DFT results

yttrium gold chloride (YAuCl6) (C2, monoclinic)
functional: r2SCAN+rVV10
energy of formation: -1.5 eV/atom

TlLuSb2O8 (Imm2, orthorhombic)
functional: r2SCAN+rVV10
volume: 13 Å³/atom

cerium scandium nitride (CeScN2) (R-3m, rhombohedral)
functional: DFT-r2SCAN
largest atomic moment: 0.45 μB
magnetisation: 0.00 T
size of the spin polarisation at Fermi level: 0.0 %
lead of parallel spins over the best other order: -4.7 meV per magnetic atom

NaZn2AlO4 (I-4)
functional: DFT-HSE06
calculated least direct gap: 4.01 eV
density: 4.26 g/cm³
energy above competing phases: 72 meV/atom

Li2ZnSiSe4 (Pc, monoclinic)
functional: DFT-r2SCAN
electron mass in the lightest direction: 0.52 mₑ
electron mass in the heaviest direction: 1.28 mₑ
density-of-states mass of the electrons: 2.40 mₑ
electrons' distance to the next band at their edge: 0.57 eV
electrons' least distance to the next band, among the states near their edge: 0.00 eV
distance from the electrons' edge to the other spin's: 0.00 eV

BiCdO2I (C2/m, monoclinic)
functional: DFT-PBE
energy of formation: -1.0 eV/atom

Ar2LaMoF6 (Fm-3m, cubic)
functional: r2SCAN+U
calculated band gap: 4.3 eV

Sr2CaCd (P4/mmm)
functional: DFT-r2SCAN
density: 3.30 g/cm³
cohesive energy: 1.86 eV/atom
states at Fermi level: 1.01 per eV per atom

intermetallic LaZnGa (P63/mmc, hexagonal)
functional: DFT-r2SCAN
energy of formation: -0.6 eV/atom

shandite-type Ni3In2S2
functional: DFT-r2SCAN
net moment: 0.0 μB/atom

niobium carbide (Nb2C3) (R-3m, rhombohedral)
functional: DFT-r2SCAN
calculated band gap: 0.0 eV

SrHI (P4/nmm)
functional: HSEsol
net moment: 0.0 μB/atom

lithium silver oxide (Li2AgO2) (C2/m, monoclinic)
functional: DFT-HSE06
calculated least direct gap: 2.27 eV
density: 4.93 g/cm³

magnesium chromium sulfide (MgCr3S4) (C2/c, monoclinic)
functional: DFT-r2SCAN
volume: 17 Å³/atom

NiSi3P4 (I-42m, tetragonal)
functional: DFT-r2SCAN
energy given off on taking up O2: 8.75 eV per molecule
mass that the first step takes up as O2: 24.0 %

potassium magnesium chromium fluoride (K2MgCrF6) (P4/mmm, tetragonal)
functional: r2SCAN+U
density: 3.28 g/cm³
energy above competing phases: 34 meV/atom

intermetallic LuMg3 (R3m, rhombohedral)
functional: DFT-r2SCAN
energy of formation: 0.0 eV/atom

sodium lanthanum selenide (NaLaSe2) (R-3m, rhombohedral)
functional: DFT-r2SCAN
density: 4.64 g/cm³
cohesive energy: 4.54 eV/atom

V2O3 (Ibca)
functional: r2SCANh
energy of formation: -2.8 eV/atom
measured: V2O3 (R-3c): formation enthalpy = -296 kcal/mol, or -2.57 eV/atom (298 K)

TiSiO4 (P3121, trigonal)
functional: DFT-r2SCAN
density: 2.51 g/cm³
energy above competing phases: 81 meV/atom
cohesive energy: 6.55 eV/atom

intermetallic WOs2Rh2 (Cmcm, orthorhombic)
functional: DFT-r2SCAN
net moment: 0.0 μB/atom

hexagonal WO3 (P6/mmm, hexagonal)
functional: DFT-r2SCAN
calculated least direct gap: 1.75 eV
measured: WO3 (P21/c): smallest direct gap = 3.5 eV (direct optical gap, photoelectrochemical)

BeCO3 (Ama2, orthorhombic)
functional: PBE0
calculated band gap: 8.8 eV

zirconium platinum hydride (ZrPtH) (P4/nmm, tetragonal)
functional: DFT-r2SCAN
density: 11.93 g/cm³
energy above competing phases: -19 meV/atom
cohesive energy: 5.48 eV/atom
states at Fermi level: 0.30 per eV per atom

Fe2MoO4 (P4122)
functional: r2SCAN+U
net moment: 0.3 μB/atom
measured: Fe2MoO4 (inverse spinel, Fd-3m): saturation moment per atom = 0.0257 μB (0 K)

lead indium bromide (Pb2InBr5) (I4/mcm, tetragonal)
functional: DFT-PBE
net moment: 0.0 μB/atom

chromium tin fluoride (CrSnF6) (I4/mmm, tetragonal)
functional: r2SCAN+U
density: 3.53 g/cm³

intermetallic LiSc2Re3 (P63/mmc, hexagonal)
functional: DFT-r2SCAN
density: 10.82 g/cm³
energy above competing phases: 131 meV/atom
cohesive energy: 5.53 eV/atom
states at Fermi level: 0.54 per eV per atom

magnesium vanadium oxide (MgV2O6) (I4/mmm, tetragonal)
functional: DFT-r2SCAN
net moment: 0.0 μB/atom

NaAg6O8 (Fm-3m)
functional: DFT-r2SCAN
density: 5.61 g/cm³
energy above competing phases: 62 meV/atom
cohesive energy: 3.01 eV/atom
states at Fermi level: 0.48 per eV per atom

sodium magnesium tin sulfide (Na2MgSnS4) (I-4, tetragonal)
functional: r2SCAN+rVV10
density: 2.65 g/cm³
energy above competing phases: 57 meV/atom
cohesive energy: 3.64 eV/atom

CrVCl4 (C2/c), element: Cr
functional: r2SCAN+U+V
mean U by linear response in r2SCAN: 5.62 eV
mean V to the ligands by linear response in r2SCAN: 0.31 eV